Simulation summary

* InGa2P2Sb (#44), germanium substitutional on phosphorus (next to 4 Ga), on 1 of 10 sublattice sites: LDA (remark: doubtful: it includes the strain energy of another functional's geometry) substitution energy 0.67 eV